Calculated properties

WC run on rhombohedral As, neutral arsenic vacancy, 32-site supercell finished: density of states within about 0.4 eV of the Fermi level = 0.265 states/eV per atom
r²SCAN run on palladium sulfide Pd4S (space group P-42_1c), (100) facet, thickness t = 5.1 Å finished: mean distance to the nearest neighbour = 2.280 Å, distance between the film's outermost nuclei = 4.214 Å, shortest distance between two atoms = 2.265 Å
MACE-MPA-0 (machine-learned potential) run on hafnium zirconium nitride HfZr3N4 (space group Pm-3m), neutral hafnium-on-zirconium antisite defect, supercell size: 32 atoms, reference: pure elements finished: defect formation energy = -0.21 eV
r²SCAN run on L12 ScAl3, titanium dopant on a scandium site, 25% Ti doping finished: lattice constant a = 4.051 Å, mean distance from the doped site to its 12 nearest neighbours = 2.838 Å, change in volume per atom = -2.579 %
r2SCAN+D3(BJ) run on tungsten molybdenum nitride WMoN2 (space group P-3m1) finished: calculated band gap = 0.00 eV
GGA-PBE run on face-centered cubic Al, (001) facet, thickness t = 10.1 Å finished: surface energy = 0.98 J/m2; vs measured: Al (Fm-3m): mean surface energy 0.98 J/m² (solid-vapor surface)
LAK run on rubidium potassium tin oxide RbKSn2O3 (space group R-3m), (0001) biaxial strain ε∥ = +1%, ordered-cell indexing finished: calculated widest gap near the Fermi level = 1.360 eV, calculated gap between filled and empty levels = 1.360 eV
GGA-PBEsol run on AlBNP (space group Cm), (010) facet, thickness t = 6.1 Å finished: mean distance to the nearest neighbour = 1.715 Å, distance between the film's outermost nuclei = 5.544 Å, shortest distance between two atoms = 1.428 Å